DFT results

According to MACE-MPA-0 (machine-learned potential), As_Sn in ordered Sn₀.₂₅Si₀.₇₅ (space group P4̄m2, #115) (1 out of 8) has an energy of substitution of -0.2 eV. At the rev-vdW-DF2 level, S_Se (next to 3 Mo) in TiMoSe₄ (space group P6̄m2, #187) (1 out of 16) (remark: doubtful: it includes the strain energy of another functional's geometry) shows an energy of substitution of -0.5 eV. At the DFT-LDA level, F_O (site 5 of 6) in Mg₂CdZn₃O₆ (space group P3m1, #156) (1 out of 18) (remark: doubtful: it includes the strain energy of another functional's geometry) shows an energy of substitution of -0.9 eV. At the MACE-MPA-0 (machine-learned potential) level, Zn_Al in In₂GaAlO₆ (space group P6̄m2, #187) (1 out of 4) shows an energy of substitution of 4.5 eV. At the GGA-PBEsol level, B_Si (next to 4 Si) in Si₅C₃ (space group P4̄3m, #215) (1 out of 20) (remark: doubtful) shows an energy of substitution of -1.7 eV. According to GGA-PBE, Bi substituting for Te (site 2 of 3) in Hg2Zn4Se3Te3 (space group P3m1) (1 in 9) (remark: doubtful: it includes the strain energy of another functional's geometry) has an energy of substitution of 1.5 eV. At the DFT-LDA level, In substituting for Ga (site 1 of 4) in GaAlP2 (space group P1) (1 in 8) shows an energy of substitution of 0.5 eV. According to MACE-MPA-0+D3(BJ) (machine-learned potential), Si_As in B3 aluminium arsenide (1 out of 27) has an energy of substitution of 1.8 eV.